First-principles data

hydroxylated α-cristobalite SiO2(101) (single silanols, 4.9 OH/nm²), reaction O-SiHCl2* + NH3 → O-SiCl2(NH2)* + H2 (co-reactant's ligand exchange; following O-H* + SiHCl3 → O-SiHCl2* + HCl; the grafted Si is bonded to one O of the surface), calculated in a cell of 1.63 square nanometers; RPBE//r²SCAN+rVV10 (remark: r2SCAN+rVV10 missed its lab check on barriers); activation energy Ea measured from the adsorbed state 1.34 eV; energy of the activated complex with the isolated reactants taken as zero 1.24 eV; backward activation energy from the adsorbed product complex 1.59 eV